First-principles data

Formula; Space group; System; Functional; Remark; Binding energy to the dislocation (positive if they attract, Fermi level 0.21 eV above the valence band) [eV]; Binding energy to the dislocation (positive if they attract, Fermi level 0.54 eV above the valence band) [eV]
elemental silicon; #227; iron impurity on a silicon site at a pure-edge Lomer dislocation, Burgers vector 1/2⟨110⟩, line along ⟨110⟩, glide plane (001), core structure: 5/7 ring, one defect per 15.4 Å of line; r2SCAN; "this method missed its lab check; the crystal between the cell's cores is strongly sheared"; 0.92; 0.86